Simulation summary

tetragonal GeO₂, 6 GPa; r²SCAN+D3(BJ); harmonic mean of the directional hole effective masses 1.265 m₀
Cs2AgBiCl6 double perovskite [Fm-3m], at 4 GPa; MS2; harmonic mean of the directional hole effective masses 0.355 m₀
antifluorite Li2Se [Fm-3m], at 6 GPa; DFT-PBEsol; harmonic mean of the directional hole effective masses 0.522 m₀
rock-salt BaTe, (110) in-plane biaxial strain of -1%; WC; harmonic mean of the directional hole effective masses 0.365 m₀
tetragonal GeS₂ [I-42d]; DFT-PBEsol; harmonic mean of the directional hole effective masses 0.566 m₀; Hill-averaged shear modulus GH 14.21 GPa; E_Hill 34.96 GPa; elastic constant C11 41.49 GPa; elastic constant C12 -1.39 GPa [experimental value: GeS2 (amorphous): shear modulus 6.06 GPa (glass, listed for glass transition range), Young's modulus 20 GPa]
rutile SnO₂; TPSS; harmonic mean of the directional hole effective masses 1.408 m₀
wurtzite BeO [P63mc], at 12 GPa; DFT-PBEsol; harmonic mean of the directional hole effective masses 1.029 m₀; Hill-averaged shear modulus GH 162.8 GPa; E_Hill 404.4 GPa; elastic constant C11 492.0 GPa; elastic constant C12 166.4 GPa [experimental value: BeO (bromellite, P63mc) at ambient pressure: shear modulus 161.8 GPa (ultrasonic); BeO (wurtzite, P63mc) at ambient pressure: Young's modulus 310 GPa (ceramic, 298 K), C11 460.6 GPa (298 K, ultrasonic), C12 126.5 GPa (298 K, ultrasonic)]
cubic SnBaO₃ [Pm-3m], 20 GPa; r²SCAN+D3(BJ) (remark: doubtful); harmonic mean of the directional hole effective masses 0.954 m₀
HAlO2 [Pmn21], +3% biaxial strain in the (001) plane; r²SCAN+rVV10 (remark: doubtful); harmonic mean of the directional hole effective masses 1.863 m₀
MgNaAs [P4/nmm], (001) in-plane biaxial strain of +1%; TASK; harmonic mean of the directional hole effective masses 0.514 m₀
c-BN, +2.4% strain along [110], no Poisson relaxation; DFT-PBEsol; harmonic mean of the directional hole effective masses 0.573 m₀; energy relative to the unstrained structure 8.790 meV/atom; uniaxial stress (tension positive) 21.00 GPa
zinc-blende InP [F-43m], at 3 GPa; DFT (LDA); harmonic mean of the directional hole effective masses 0.136 m₀ [experimental value: InP (F-43m) at ambient pressure: hole mass 0.56 m_e (300 K)]
HfSiC₂ [R3m], (0001) in-plane biaxial strain of +1.2%; DFT-r2SCAN (remark: doubtful); harmonic mean of the directional hole effective masses 1.086 m₀
AgGaTe2 [I-42d]; DFT-PBEsol (remark: doubtful: the gap is so narrow that the bands may be inverted); harmonic mean of the directional hole effective masses 0.074 m₀
CdCl2-type CdBr₂ [R-3m]; r²SCAN+D3(BJ) (remark: doubtful); harmonic mean of the directional hole effective masses 1.225 m₀
Ca₄S₃O [Pm-3m]; revPBE+D3(BJ); harmonic mean of the directional hole effective masses 0.784 m₀; Hill-averaged shear modulus GH 47.77 GPa; E_Hill 115.7 GPa; Hill-averaged Poisson ratio 0.211; polycrystalline longitudinal elastic wave velocity vl 6.853 km s⁻¹; aggregate shear-wave velocity VS 4.146 km s⁻¹
NiHfGe [F-43m], (001) in-plane biaxial strain of -2.4%; LDA (VWN); harmonic mean of the directional hole effective masses 0.527 m₀
zinc-blende BP [F-43m], +1.2% biaxial strain in the (001) plane; DFT (LDA); harmonic mean of the directional hole effective masses 0.274 m₀
B3 ZnO, (001) in-plane biaxial strain of -2%; DFT-PBEsol; harmonic mean of the directional hole effective masses 0.334 m₀; Hill-averaged shear modulus GH 36.94 GPa; E_Hill 102.5 GPa; energy relative to the unstrained structure 3.469 meV/atom; mean biaxial stress (tension positive) -2.025 GPa [experimental value: unstrained ZnO (P63mc): Young's modulus 125 GPa (polycrystal, 298 K); unstrained ZnO (hexagonal, P63mc): shear modulus 45 GPa (293 K, polycrystal average from single-crystal data); unstrained ZnO (wurtzite, P63mc): hole mass 0.59 m_e (single value)]
AgCs₂SbCl₆ double perovskite, (111) in-plane biaxial strain of +3.6%; WC; harmonic mean of the directional hole effective masses 0.368 m₀; energy relative to the unstrained structure 8.704 meV/atom; mean biaxial stress (tension positive) 1.288 GPa
LiSbTe2 [R-3m]; DFT-PBE; harmonic mean of the directional hole effective masses 0.618 m₀
Sc2InAlN4 [Cmmm]; DFT-r2SCAN; harmonic mean of the directional hole effective masses 0.348 m₀
T2-MgAl2C2 [P-3m1], +1.6% biaxial strain in the (11-20) plane; DFT-PBEsol (remark: doubtful); harmonic mean of the directional hole effective masses 0.612 m₀
Mg₂SrN₂ [P-3m1], (0001) in-plane biaxial strain of +1.6%; DFT (LDA); harmonic mean of the directional hole effective masses 0.433 m₀; energy relative to the unstrained structure 4.904 meV/atom; mean biaxial stress (tension positive) 3.535 GPa
AlGaO₃ [R3m]; PBE+D3(BJ); harmonic mean of the directional hole effective masses 1.174 m₀; Hill-averaged shear modulus GH 46.54 GPa; E_Hill 121.8 GPa; elastic constant C11 285.6 GPa; elastic constant C12 158.9 GPa
NaNCO [R3m], (0001) in-plane biaxial strain of +2%; DFT-PBE; harmonic mean of the directional hole effective masses 2.503 m₀
RbN₃ [P4/mmm], 8 GPa; SCAN (remark: doubtful); harmonic mean of the directional hole effective masses 1.659 m₀
AlGaInP₃ [P3m1]; DFT-r2SCAN; harmonic mean of the directional hole effective masses 0.274 m₀
ceria (CeO2) [Fm-3m], +1.5% biaxial strain in the (001) plane, other dimensions held; MS2 (remark: doubtful); harmonic mean of the directional hole effective masses 1.460 m₀
In3BP4 [P-43m]; DFT (LDA) (remark: doubtful); harmonic mean of the directional hole effective masses 0.465 m₀
chalcopyrite-type LiPN₂; revPBE; harmonic mean of the directional hole effective masses 1.256 m₀
hexagonal Na3Sb [P63/mmc], -2% biaxial strain in the (0001) plane; rSCAN; harmonic mean of the directional hole effective masses 0.327 m₀; energy relative to the unstrained structure 4.587 meV/atom; mean biaxial stress (tension positive) -1.297 GPa